Computed values

Task: estimate the r2SCAN result for LaMgFeAl2 in P4/mmm, #123.
Answer: nearest neighbours (Fe–Al) 2.33 Å, nearest neighbours (Mg–Fe) 2.41 Å and nearest neighbours (La–Mg) 3.29 Å

Task: estimate the r2SCAN result for Ca2MgIn2 in C2/m, #12.
Answer: interband ε2 (0.5 eV) 56, interband ε2 (0.75 eV) 26, interband ε2 (1 eV) 21, interband ε2 (1.25 eV) 22, interband ε2 (1.5 eV) 31 and interband ε2 (2 eV) 14

Q: What does r2SCAN+rVV10 give for K2NaAgSe2 in Ibam, #72?
A: The volume is 27 Å³ per atom.

Q: What does HSE06 give for C10H8O4 in P-1, #2?
A: The calculated band gap is 2.7 eV.